At the PBEsol level, rhombohedral SrCaF4 (space group R-3m) (+1.5% biaxial strain in the (0001) plane) shows a lowest optical phonon at the zone centre (negative if imaginary) of 112.9 cm⁻¹.
At the revTPSS level, trigonal PdPtSbSn (space group P3m1) shows a calculated band gap of 0.0 eV.
At the rVV10 level, monoclinic SnSi2O6 (space group C2) (on the lattice of GeSi2O6) shows a mean electron mass of 0.50 m_e.
According to PBEsol, InGa3Al2P6 (space group R3) (remark: without LO-TO splitting) has a top optical phonon of 447 cm-1.
According to LDA, ZrSi3C2Ge2 (space group P3m1) has a density of states within about 0.2 eV of the Fermi level of 0.331 states/eV per atom.
According to mBJ, YAlO3 (space group Pnma) has a calculated band gap of 6.8 eV.
According to PBE, orthorhombic TaMn (space group Cmmm) has a volume of 15 Å³/atom.
At the PBEsol level, Fe7Co5Ni2 (space group P2/m) shows a volume of 11 Å³/atom.